Calculated properties

Task: estimate the AFQMC on cohesion (with the RPA's size correction) result for SiO2 (space group I-42d).
Answer: AFQMC cohesive energy 6.47 eV/atom and fraction of the cohesive energy due to electron correlation 29 %
In the lab, SiO2 (phase not stated) shows a cohesive energy of 6.43 eV per atom (heats of formation).